## amorphous-phase InGaZnO₄, O atom (bonded to 1 In and 2 Ga; 2.61 Å from the defect) at an O vacancy holding two H (charge +2; as one H on metal and a hydroxyl; the missing O was bonded to 2 In, 1 Ga and 1 Zn; nearest metals In at 2.0 Å, Zn at 2.1 Å, Ga at 2.3 Å, In at 2.8 Å and Zn at 3.2 Å)
LAK on r2SCAN geometries results
remark: such values missed their lab check; a learned potential made the glass
C_Q (e²qQ/h) of ¹⁷O: 6.05 MHz